Computed values

When a Zn atom (with a share of the trapped electrons; neighbours O at 1.93, 1.99 and 2.12 Å; nearest metal In at 2.69 Å; 2.92 Å from the defect) at interstitial H (charge -1; as a hydroxyl; nearest metals Ga at 2.5 Å, In at 2.6 Å, Zn at 2.8 Å, Zn at 2.9 Å and In at 3.1 Å) in amorphous InGaZnO4 (a-InGaZnO4) is calculated with r²SCAN ΔSCF (remark: not checked against measurements; a learned potential made the glass; it may ionize in a larger cell; metals trap two of the electrons, and in HSE06 such forms are almost never as stable as charge +1; without the cell's charged background, about 0.2 eV higher per unit of positive charge), the Zn 2p core-level shift (CLS) from the mean Zn binding energy in the pristine film is -0.36 eV.